Simulation summary

crystal; system; theory; remark; result
gaseous In(CH2Ph)Cl2; name: (benzyl)dichloroindium; G0W0@ωB97X-D3(BJ)//ωB97X-D3(BJ); -; binding energy of occupied level 1 (counted from the highest, with levels of like energy grouped) 8.8 eV
(110) face of rutile TiO2 without adsorbates; reaction Ti* + 2 In(CH3)3(g) → [2 In in Ti's place, with 2 CH3 adsorbed]* + Ti(CH3)4(g) at a top Ti atom (originally bonded to 5 O), 1.15 nm^2 surface supercell; rev-vdW-DF2//r2SCAN+rVV10; "not checked against measurements; a state may be metastable; sensitive to the slab's thickness; the new atom lies far from the old one's site"; reaction energy of the conversion 1.85 eV
amorphous-phase ZrSiO4; reaction Si-O + NH3 → Si-NH2 + H-O of one molecule with one Si-O bond, product, representative 1.64 Å bond, attacked Si with 4 O neighbours, leaving O with 1 Si + 2 Zr neighbours at 113° and 132° to the bond; r2SCAN+rVV10; "a learned potential made the glass; other bonds change too"; "distance from the attacked Si to the leaving O 2.50 Å; distance from the attacked Si to the molecule's N 1.89 Å; distance from the molecule's N to the transferred H 3.79 Å; distance from the leaving O to the transferred H 0.97 Å"
amorphous HfO2 with 6.7 OH per nm², then modified (added HCl: 0.8 per nm²); recoil ejection of H2O from the surface, 1.911 eV center-of-mass recoil of H2O along the outward normal, with its O atom 0.73 Å below the highest atom and 1 O-Hf bond to the substrate, cell area 1.19 nm², T = 0 K, one trajectory; r2SCAN molecular dynamics; "may be off, as the trajectory didn't conserve energy well; a learned potential made the glass"; "gain in potential energy (at 11.8 fs) 0.48 eV; gain in potential energy (at 26.8 fs) 1.01 eV; gain in potential energy (at 46.3 fs) 1.33 eV; gain in potential energy (at 68.8 fs) 1.48 eV; gain in potential energy (at 95.8 fs) 1.50 eV; gain in potential energy (at 127.3 fs) 1.57 eV"